DFT results

Within CCSD(T)//ωB97X-D3(BJ), ion-pair production in the gas phase (e + AsO₂F → AsO₂⁺ + F⁻ + e) (remark: not checked against measurements) is found to have a thermodynamic threshold (T = 0 K) of 11.27 eV.

Within r2SCAN + T-matrix and Boltzmann transport, antimony replacing aluminum in α-alumina (R-3c) (charge +2, no free-carrier scattering, 1e20 defects/cm³, averaged over directions) (remark: this method missed its lab check on dopants that give free carriers; the defect's scattering is probably a little low) is found to have a LTC at 300 K with the defect modelled solely by changes in interatomic force constants of 35.7 W m⁻¹ K⁻¹.

Within r2SCAN+rVV10, a free-standing HfO₂ slab (parent phase: polar orthorhombic Pca21, orientation: (011), cation layers: 8) (polar axis c, at -1.5% biaxial strain, with 1 × (OH⁻ added on the positive face and H⁺ added on the negative face) per 36 Å² cell) (remark: not checked against measurements; sensitive to the arrangement of H; the k-mesh can miss a band edge) is found to have a surface ionization energy at the positive end of the polarization of 6.84 eV, an IP on the negative side of the polarization of 5.88 eV, an EA of the positively polarized surface of 2.57 eV, an EA of the negatively polarized surface of 1.61 eV and a theoretical VBM–CBM gap (counting any surface states) of 4.27 eV.

wurtzite AlN with Be on 6.25% of the cation sites and compensating vacancies on 2.08% of the N sites (stress-free, one quasi-random Al45Be3N47 cell, lowest unconstrained path found for polarization reversal in 48 formula units) was studied in r2SCAN+rVV10 (remark: not checked against measurements), where its ferroelectric switching barrier equals 80.0 meV per formula unit.

Technetium replacing silicon in alpha-quartz silica (P3₂21) (charge +2, spin 1/2, about C2 symmetry, nucleus: Tc with 4 O at 1.74 to 1.75 Å, part of the defect and with the most spin) was studied in HSE06 hybrid DFT (remark: not checked against measurements; the sign means little, as η is near 1), where its quadrupole coupling eQVzz/h of ⁹⁹Tc equals 14.9 MHz and its asymmetry parameter of the electric-field-gradient (EFG) tensor equals 0.93.

Within harmonic transition-state theory on RPBE//rev-vdW-DF2, the reaction RuO(Cp)* → RuO* + (Cp)* on Ru(0001) (remark: only an estimate, as no saddle converged) is found to have a log10(k1/s⁻¹), forward step, T = 200 °C of -1.1, a log10(k1/s⁻¹), forward step, T = 300 °C of 1.3, a log10(k1/s⁻¹), forward step, T = 400 °C of 3.0 and a log₁₀(k_−1/s⁻¹), reverse step, per site with θ = 1 for each reacting adsorbate, T = 300 °C of 1.2.

Within HSE06 on r2SCAN geometries, an In atom (bonded to 5 O at 2.04 to 2.42 Å) in amorphous InGaZnO_x (In/Ga/Zn molar ratio 2/2/1) (defect-free, quenched sample 5) (remark: such values missed their lab check, which had only other elements; a learned potential made the glass) is found to have a ¹¹⁵In quadrupolar coupling constant C_Q of -361 MHz.

Within ωB97M-V//ωB97X-D3(BJ), the gas-phase dissociative electron attachment e⁻ + GeMe2I → GeMeI + CH3⁻ (remark: not checked against measurements) is found to have a thermodynamic threshold (T = 0 K) of 1.67 eV.

Within HSE06 ΔSCF on r2SCAN geometries, a random atom in a-In-Zn-O (cation ratio In:Zn = 1:3) (defect-free) (remark: not checked against measurements; a learned potential made the glass) is found to have an average O 1s chemical shift from the mean oxygen binding energy in the defect-free film (32 sites) of 0.02 eV, a shift in O 1s core-electron binding energy (ΔCEBE) from the O average of the film without defects, minimum of 32 sites of -0.66 eV, a shift in O 1s core-electron binding energy (ΔCEBE) from the O average of the film without defects, maximum of 32 sites of 0.62 eV, a 1-standard-deviation spread of the O 1s XPS chemical shift over 32 sites of 0.30 eV, an average O 1s BE shift for the 6 sites with 2 In and 2 Zn nearest neighbors (vs. the O mean in the defect-free film) of 0.06 eV and an average O 1s BE shift for the 3 sites with 3 In and 1 Zn nearest neighbors (vs. the O mean in the defect-free film) of 0.08 eV.

an As DB with one Al, one Ga and one In back bond near the Al₂O₃/As-terminated In₀.₅Ga₀.₅As(001) interface (1.0 Å into the In0.5Ga0.5As from interface 2, the lower As-terminated (001) face of In0.5Ga0.5As against Al2O3, total charge 0, reaction: As-H + H2O → As-OH + H2) was studied in HSE06 hybrid DFT (remark: one path at one site in one model; an end point may not be fully relaxed; the path dips below its start; not checked against measurements), where its reaction energy (negative = exothermic) equals 1.16 eV.

the aqueous cleavage of the Al-O bond of [Al(H2O)5-OH2]³⁺ by water (3 further explicit waters, in pure water, water exchange) was studied in r2SCAN-D4/SMD//B3LYP-D4 (remark: this method missed its lab check; continuum solvation is poor at so high a charge), where its free energy of the pre-reaction complex with respect to the isolated reactants at 25 °C equals -43.3 kJ/mol, its ΔGTS relative to the free reactants for Al–O bond scission at 25 °C equals 13.6 kJ/mol and its Gibbs free energy of the product complex relative to the separated reactants at 25 °C equals -38.5 kJ/mol.

An O atom (bonded to 2 In and 2 Ga; 3.12 Å from the defect) at an O vacancy (charge 0; the missing O was bonded to 2 Ga and 1 Zn; nearest metals Ga at 1.4 Å, Ga at 1.6 Å, Zn at 2.2 Å, Ga at 3.3 Å and In at 3.3 Å) in low-density a-InGaZnO₄ (ρ = 5.24 g/cm³) was studied in r2SCAN meta-GGA (remark: such values missed their lab check; a learned potential made the glass), where its electric quadrupole coupling constant C_Q of the O-17 nucleus equals 3.76 MHz and its EFG tensor asymmetry equals 0.03.

Within transition-state theory on rev-vdW-DF2//r2SCAN+rVV10, the reaction MoO2Cl2 → MoO2Cl* + Cl* at a full inhibitor layer of bis(dimethylamino)dimethylsilane (bound by SiMe2(NMe2)2 → SiC6H17N2* + ½ H2; 1.2 per nm²), less one molecule per cell, on clean (111) facet of Pt (1.67 nm² cell, gas at 10 Pa) (remark: not checked against measurements; the product can fall back, so it assumes a further step that takes 1 s; with estimated vibrations) is found to have a log10(r_net / s⁻¹) per site at 250 °C, competing reactions neglected of 1.8, a log10(r_net / s⁻¹) per site at 400 °C, competing reactions neglected of -1.5 and a log10(r_net / s⁻¹) per site at 550 °C, competing reactions neglected of -3.6.

The reaction Co(CH3)2* → Co(CH3)2(g) at the added Co atom (originally bonded to 4 Cl) on CoCl₂(10-14) with a single extra CoCl₂ formula unit (1.49 nm² cell) was studied in RPBE//r2SCAN+rVV10 (remark: not checked against measurements; another spin state is close in energy; its electronic state is in doubt), where its desorption energy of the etching product equals 1.34 eV.

Within r2SCAN ΔSCF on r2SCAN+rVV10 geometries, a Si atom (bonded to 3 H and N) of intact adsorbed SiH3(NiPr2) on Mo(110) with half a monolayer of O adsorbed at three-fold hollows in a (2×1) pattern (coverage 0.89 per nm²) (remark: its lab check passed, but had no case like this; at best metastable, as a reacted form is lower) is found to have an EB(Si 2p3/2) (EF = 0, calibrated to one experimental line) of 100.67 eV.

Within ωB97M-V//ωB97X-D3(BJ), the gas-phase dissociative electron attachment e⁻ + Zn(MeCp) → Zn + MeCp⁻ (remark: not checked against measurements) is found to have a thermodynamic threshold (T = 0 K) of -1.07 eV.

Within collision theory for hard spheres 5 Å across, the abstraction reaction Zn(C₂H₅)₂ + Cl → Zn(C₂H₄)(C₂H₅) + HCl in the gas phase (remark: not checked against measurements; no saddle was found, and the real rate may be far lower; the pair may be trapped as a complex) is found to have a base-10 logarithm of an upper limit to the limiting high-pressure rate constant k∞ in cm³ molecule⁻¹ s⁻¹ at 100 °C of -9.4, a base-10 logarithm of an upper limit to the limiting high-pressure rate constant k∞ in cm³ molecule⁻¹ s⁻¹ at 200 °C of -9.3, a base-10 logarithm of an upper limit to the limiting high-pressure rate constant k∞ in cm³ molecule⁻¹ s⁻¹ at 300 °C of -9.3 and a base-10 logarithm of an upper limit to the limiting high-pressure rate constant k∞ in cm³ molecule⁻¹ s⁻¹ at 400 °C of -9.2.

Within rev-vdW-DF2, the formation of SiH₃SiH₂* and HCl* from Si₂H₆* and Cl* on the Si-terminated (011) facet of MnP-type RhSi (b < a < c setting) (remark: not checked against measurements; an adsorbate has partly split) is found to have a reaction energy E_rxn, non-interacting separate adsorbates of 0.22 eV.

Within PBEsol on r2SCAN+rVV10 geometries, a ferroelectric o-phase (Pca21) Hf₀.₅Zr₀.₅O₂ (001) layer between two grounded Mo (110) contacts (8 cation planes thick, ordered alloy, bcc Mo strained to fit the film, abrupt single-domain model, polarization counted from cubic fluorite, with Ta in place of all the outermost cations and 1/2 O added for each outermost cation at its top interface, polarized toward the top interface) (remark: not checked against measurements) is found to have an out-of-plane electric field Ez inside the film (negative if antiparallel to P) of -2.1 MV/cm.

Within CCSD(T)//ωB97X-D3(BJ), the gas-phase DEA pathway of As(OH)₃ with As(OH)₂⁻ as the ionic fragment and OH as the neutral fragment (remark: not checked against measurements) is found to have a thermodynamic threshold (T = 0 K) of 3.15 eV.

Within rev-vdW-DF2, cyclo[CH(O)CHCH₂CH₂CHCH](ads) on Ir(111) is found to have a net adsorbate charge (Bader partitioning of the electron density) of -0.43 e, a ΔΦ upon adsorption (1 adsorbate per 1.03 nm²) of -1.05 eV and a highest-frequency harmonic mode of the adsorbate of 3023 1/cm.

An O atom (neighbours Ga at 1.88 Å (which has 5 O), Zn at 1.93 Å (4 O), In at 2.06 Å (5 O)) in amorphous InGaZnO_x (In/Ga/Zn molar ratio 1/1/4) (defect-free, quenched sample 1) was studied in r2SCAN meta-GGA (remark: not checked against measurements; a learned potential made the glass), where its initial-state O 1s core-level binding energy shift relative to the O average in the defect-free film equals -0.32 eV.

Within RPBE + a wind-force scattering model, the exchange of a solute Hf atom with a neighboring Rh vacancy in rhodium (Fm-3m) (2.69 Å jump with fractional vector 0, 0.5, 0.5) (remark: the same calculation in r2SCAN missed its lab check; its sign is often wrong in transition metals) is found to have an electron-wind coefficient K = Z*_wind ρ for current along the jump (negative for a push along the electron flow) of 68 μΩ·cm.

Within rev-vdW-DF2, a single Ni atom adsorbed on the bare Ta-terminated θ-TaN(0001) surface is found to have an adatom–Ta bond length (shortest) at the lowest-barrier diffusion transition state of 2.40 angstrom, an adatom z coordinate at the saddle point of the easiest hop, with the clean surface's topmost atom at z = 0 of 1.85 angstrom, a q_Bader at the saddle point of the easiest hop of -0.57 e and a magnitude of the adatom's Hirshfeld spin moment at the transition state of the lowest-barrier hop of 0.00 μ_B.